Computed values

We ran r2SCAN on a (100) slab of triclinic Pt$_4$Cu$_5$Ge (#2) (8.5 Å thick layer) and found that its density of states within about 0.2 eV of the Fermi level is 0.374 states/eV per atom.
When a (100) slab of monoclinic VMo$_4$ (#12) (12.6 Å thick layer) is calculated with HSE06 (remark: doubtful: it includes the strain energy of another functional's geometry), the surface energy is 3.21 J/m².